Rh3Fe5 (Cmmm) by DFT-r2SCAN -> C11 322 GPa, C12 154 GPa, C13 155 GPa, C22 363 GPa, C23 114 GPa, C33 360 GPa
InZnSr2 (P4/mmm) by DFT-r2SCAN -> L* (CIELAB colour) 82, CIELAB a* 1, b* -3, colour coordinate C* (CIELAB) 3
Tl2K2P2S6 (C2/m) by r2SCAN+rVV10 shifted to the HSE06 gap -> n (λ = 589 nm, E nearly ⊥ bc) 2.28, RI at 589 nm (8° from the c axis) 2.34, refractive index n along [010] at λ = 589 nm 2.46
CaEuAuBi (F-43m) by r2SCAN+rVV10 -> enthalpy of formation -0.9 eV per atom
IrSr4 (Fdd2) by DFT-r2SCAN -> enthalpy of formation -0.2 eV per atom
ZnY8P3Te4 (R-3m) by r2SCAN+rVV10 -> band center ε_5s − EF of occupied Te states -12.29 eV, tellurium 5p occupation number per atom 4.6, band center ε_5p − EF of occupied Te states -3.90 eV
Fe2Nb4N (Fd-3m) by DFT-r2SCAN -> enthalpy of formation -0.5 eV per atom
Tl2SeOF4 (Cmcm) by r2SCAN+rVV10 -> effective hole mass along the crystallographic c axis 0.63 m₀, m*h,a 1.3 m₀, hole effective mass along b 4.8 m₀
BiGaCrO6 (P42nm) by DFT-HSE06 -> theoretical smallest valence-to-conduction band separation at the same k-point 2.47 eV, theoretical fundamental gap including spin–orbit effects 2.29 eV
TiP2H8Br6 (P-3m1) by r2SCAN+rVV10 -> DOS effective mass md* of the conduction band 11 m₀, effective density of states in the conduction band at room temperature 9e+20 per cm³, energy of the next conduction band above the lowest one 0.00 eV, hole effective mass 4.1 m₀, mdh* 7.7 m₀, effective valence band density of states (300 K) 5.3e+20 per cm³
MgZnSe2 (Pna21) by r2SCAN+rVV10 -> mean Bader charge on magnesium atoms 1.65 e, mean Bader charge on zinc atoms 0.84 e, mean Bader charge on selenium atoms -1.25 e
Cu3P2O8 (R3) by DFT-r2SCAN -> hull distance 86 meV atom⁻¹, crystal binding energy relative to isolated atoms 4.75 eV per atom, ρ_calc 4.11 g/cm³
Ba2TlF8 (Imm2) by DFT-r2SCAN -> total DOS at the Fermi energy calculated with SOC 0.47 per eV per atom
RuSbO4 (P21/c) by DFT-r2SCAN -> C46 -54.6 GPa
NiCo5Sc2B2 (P4/mbm) by DFT-r2SCAN -> unscreened plasma frequency 2.76 eV, √⟨v_F²⟩ 2.50 ×10⁵ m/s, ρλ 20.0 ×10⁻¹⁶ Ω m², ħω_p,min 2.09 eV, maximum plasma frequency 3.75 eV, figure of merit ρλ along the optimal transport axis 12.2 ×10⁻¹⁶ Ω m²
InAt (Cmcm) by r2SCAN+rVV10 shifted to the HSE06 gap -> refractive index for 589 nm light polarised parallel to the a-axis 4.29, refractive index n along [010] at λ = 589 nm 4.42, refractive index for 589 nm light polarised parallel to the c-axis 4.80
Ga5Ru6Cr (Cmmm) by r2SCAN+SOC -> magnetocrystalline anisotropy constant 0.17 MJ/m³, MAE 0.17 meV per magnetic atom, spin-only saturation magnetization μ₀M_s 0.07 T
BaGeS3 (C2/m) by r2SCAN+rVV10 shifted to the HSE06 gap -> RI at 589 nm (32° from the c axis) 2.26, refractive index at 589 nm for light polarized at 33° to a 2.42, refractive index n along [010] at λ = 589 nm 2.42
GaCrMn2 (P4/mmm) by DFT-r2SCAN -> mean Bader charge on manganese atoms 0.16 e, mean Bader charge on chromium atoms 0.26 e, mean Bader charge on gallium atoms -0.58 e
In4YSr3 (P4/mmm) by DFT-r2SCAN -> Sr 4d projected DOS at the Fermi level (states/eV per Sr atom) 0.40, Y 4d projected DOS at the Fermi level (states/eV per Y atom) 0.89, In 5s projected DOS at the Fermi level (states/eV per In atom) 0.043, In 5p projected DOS at the Fermi level (states/eV per In atom) 0.50
LiO8 (R-3m) by r2SCAN+rVV10 -> interband contribution to ε2 at 0.5 eV 13, interband contribution to ε2 at 0.75 eV 10, interband contribution to ε2 at 1 eV 2.7, interband contribution to ε2 at 1.25 eV 1.8, interband contribution to ε2 at 1.5 eV 0.17, interband contribution to ε2 at 2 eV 0.03
CrSe2 (R3m) by DFT-r2SCAN -> asymptotic Curie temperature -896 K
TcYbO3 (R3c) by DFT-r2SCAN -> size of the spin moment per ytterbium atom with spin-orbit interaction included 0.45 μ_B, size of the spin moment per technetium atom with spin-orbit interaction included 1.45 μ_B, net μ_spin (SOC) 2.90 μB per formula unit
Pd3Bi2Se (C2/c) by DFT-r2SCAN -> average volume per atom 20 Å³ per atom